crystal	case	functional	remark	result
the aqueous reaction H2O + SiF3(OGe(OH)3) → SiF3(OH) + Ge(OH)4	undissociated molecules at 1 mol/L in pure water, no explicit solvent	DLPNO-CCSD(T)/CBS//B3LYP-D4 plus ωB97M-V/SMD solvation	checked against only a few measurements	ΔG of reaction (25 °C) -3.6 kJ/mol
an isolated pair of neutral N and Pt atoms	lowest electronic state found, the interaction energy over the bare nuclei's repulsion	scalar-relativistic r2SCAN	not checked against measurements; lacks spin-orbit coupling, which matters here	screening function of the repulsive pair potential at 0.8 Å 0.0144; screening function of the repulsive pair potential at 0.9 Å 0.00909; screening function of the repulsive pair potential at 1 Å 0.00560; screening function of the repulsive pair potential at 1.1 Å 0.00323; screening function of the repulsive pair potential at 1.2 Å 0.00162; screening function of the repulsive pair potential at 1.3 Å 0.000529